Calculated properties

When cubic dititanium carbide ((110)-plane biaxial strain: -0.8%) is calculated with DFT-PBEsol, the mass per unit volume is 4.635 g/cc, the average nearest-neighbor distance is 2.080 Å, the shortest C nearest-neighbour distance is 2.079 Å, the largest C–ligand distance in the first coordination shell is 2.087 Å and the ε$_⊥$ (normal to the (110) plane) is 0.473 %.